Simulation summary

According to transition-state theory on optB88-vdW//r²SCAN+rVV10, Si3H8 adsorbed on a-SiO<sub>2</sub> slab with 4.1 surface OH per nm² (10 Pa gas pressure, 1.45 nm² cell) (remark: not checked against measurements; one patch of a glass that a learned potential made; the slab has a lower form) has a log10 of the equilibrium site occupancy (fraction of sites) by the intact molecule at 250 °C, neglecting reactions of -5.2.